Computed values

SevenNet-0 (machine-learned potential) gives the Ag<sub>Si</sub> defect in cubic HfSiO<sub>4</sub> (space group F-43m) (1 in 4) a substitution energy of 11.67 eV.
DFT-PBE predicts that tetragonal CsTlIBr<sub>2</sub> (space group P4/mmm) has a D<sub>calc</sub> of 4.776 g/cm³, a mean nearest-neighbour (NN) spacing of 3.235 Å, a unit-cell edge length a of 5.932 Å, a c lattice constant of 6.166 Å, an average bond length from Br to its 2 closest atoms of 2.966 Å and an average bond length from I to its 2 closest atoms of 3.083 Å.
DFT-PBEsol gives monoclinic NaLiTaNbO<sub>6</sub> (space group C2) a D<sub>calc</sub> of 5.140 g/cm³, a mean nearest-neighbour (NN) spacing of 1.991 Å, a unit-cell edge length a of 5.126 Å, a lattice parameter b of 9.652 Å, a c lattice constant of 5.299 Å and a cell angle beta (conventional cell) of 99.87 degrees.
MACE-MPA-0 (machine-learned potential) gives rhombohedral Li<sub>2</sub>TaNbO<sub>6</sub> (space group R3) a θ<sub>D</sub> from elastic constants of 510.0 K.
DFT-PBEsol gives the (11-20) surface of 2H-CuAlO2 (space group P63/mmc) (7.1 Å film) a γ<sub>surf</sub> of 1.50 J/m2.
PBE+D3(BJ) predicts that a two-dimensional crystal of rhombohedral PbSiCS (space group R3m) (1 layer) has a cleavage energy E<sub>cl</sub> of 0.23 J/m2.
DFT-PBE predicts that the (11-20) surface of trigonal TiW<sub>2</sub> (space group P-3m1) (6.7 Å film) has a D(E) averaged from about 0.2 eV below to about 0.2 eV above E<sub>F</sub> of 1.144 states/eV per atom.
LAK gives monoclinic In<sub>6</sub>AlGaN<sub>8</sub> (space group Cm) a theoretical band gap of 1.31 eV.
HSE06@PBE gives tetragonal Rb<sub>2</sub>ClI (space group P4/mmm) a theoretical minimum direct band gap of 4.451 eV.
PET-OMat-S (machine-learned potential) gives rhombohedral Pb<sub>5</sub>Se<sub>4</sub>Te (space group R-3m) a Hill-averaged shear modulus G<sub>H</sub> of 21.76 GPa, an E<sub>VRH</sub> of 55.92 GPa, an elastic stiffness coefficient c<sub>11</sub> of 71.36 GPa, an elastic stiffness coefficient c<sub>12</sub> of 24.70 GPa, an elastic stiffness coefficient c<sub>13</sub> of 34.69 GPa and an elastic stiffness coefficient c<sub>33</sub> of 59.19 GPa.
DFT (LDA) gives the Ni<sub>Ir</sub> defect in tetragonal Ti<sub>2</sub>Ru<sub>2</sub>IrRhAl<sub>2</sub> (space group I4mm) (1 in 4) a D(E) averaged from about 0.4 eV below to about 0.4 eV above E<sub>F</sub> of 0.366 states/eV per atom.
DFT-PBE gives the (001) surface of rutile-type IrO<sub>2</sub> (4.7 Å film) a WF of 4.75 eV.
PBE+D3(BJ) predicts that a sheet of InGaSe2 (space group Pm) (2 layers) has an electron affinity of 4.38 eV.
DFT-PBEsol predicts that the (10-10) surface of hexagonal close-packed Al (12.4 Å film) has a D(E) averaged from about 0.4 eV below to about 0.4 eV above E<sub>F</sub> of 0.472 states/eV per atom.
DFT-PBE gives the (110) surface of cubic BAs (5.1 Å film) a γ<sub>surf</sub> of 1.49 J/m2.
PW91 gives hexagonal Ni<sub>6</sub>As<sub>2</sub>P (space group P-6) an average volume per atom of 12.3 Å³/atom.